DFT results

a free-standing (100) film of 8 cation layers cut from tetragonal (P42/nmc) HfO2, indexed on a 3.6 × 3.6 × 5.2 Å cell, with 3 × (O replaced by NH) on each face per 37 Å² cell
functional: r2SCAN+rVV10
remark: not checked against measurements; it may have no barrier to the lower form; only metastable
average bond length d_avg in cation layer 1 from the surface (mean of both sides of the slab): 2.140 Å
average bond length d_avg in cation layer 2 from the surface (mean of both sides of the slab): 2.152 Å
average bond length d_avg in cation layer 3 from the surface (mean of both sides of the slab): 2.168 Å
average bond length d_avg in cation layer 4 from the surface (mean of both sides of the slab): 2.148 Å

vacuum-separated ZrO2 (001) slab containing 6 cation layers and constructed from the monoclinic structure (space group P21/c), F substituted for O at 2 F per O, 2 O replaced per 27 Å² on each face
functional: r2SCAN+rVV10
remark: not checked against measurements
average bond length d_avg in cation layer 1 from the surface (mean of both sides of the slab): 2.095 Å
average bond length d_avg in cation layer 2 from the surface (mean of both sides of the slab): 2.148 Å
average bond length d_avg in cation layer 3 from the surface (mean of both sides of the slab): 2.145 Å

a free-standing (010) film of 12 cation layers cut from monoclinic (P21/c) Hf0.5Zr0.5O2, Hf and Zr in alternate planes, bare
functional: r2SCAN+rVV10
remark: not checked against measurements
average nearest-neighbour bond length in cation plane 1 starting from the higher-vacuum-level face: 2.082 Å
average nearest-neighbour bond length in cation plane 2 starting from the higher-vacuum-level face: 2.136 Å
average nearest-neighbour bond length in cation plane 3 starting from the higher-vacuum-level face: 2.131 Å
average nearest-neighbour bond length in cation plane 4 starting from the higher-vacuum-level face: 2.133 Å
average nearest-neighbour bond length in cation plane 5 starting from the higher-vacuum-level face: 2.133 Å
average nearest-neighbour bond length in cation plane 6 starting from the higher-vacuum-level face: 2.134 Å